Computed values

Crystal, Symmetry, System, Functional, Remark, net spin moment [Bohr magnetons per atom]
Ba2LaO6Ru, R-3, -, LDA, not the ground state, 0.3
Mg2MoO8Sc2W, C2/m, under an applied pressure of 15 GPa, HISS, not the ground state, 0.0
TaVAu6, Cmmm, -, LDA, -, 0.2
HfMnO3, R-3, -, PBEsol, -, 0.0
MnTeF, P3m1, on the lattice of MnSeF, rVV10, -, 1.4
infinite-layer LaNiO2, -, -1.6% equibiaxial strain in (001), HSE06, doubtful, 0.2
GdGaO3, R-3c, on the lattice of GdAlO3, TASK, -, 1.4
GaMnPt2, P4/mmm, -, BLYP, not the ground state, 1.0
F6MoSr, P312, -0.8% equibiaxial strain in (11-20), PBEsol+SOC, -, 0.2
Tb2O2S (terbium oxysulfide), P-3m1, -, PBEsol, -, 2.4
FeHf2LiO6, R3, lattice fixed to that of LiFeTi2O6, r2SCAN+rVV10, -, 0.5
CsNi2O4Rb3, Amm2, -, LDA, -, 0.4
Ba2OsBiO6, R-3, -1.5% uniaxial strain along [1-100], HSE06, not the ground state, 0.3
AgNi2VS4, P-42m, -1.2% uniaxial strain along [110], LDA, -, 0.2
YRuO3, Pnma, -, PBEsol, -, 0.2
FeNbV, Imma, "(010) in-plane biaxial strain of +2.4%, no out-of-plane cell relaxation", MS0, -, 0.2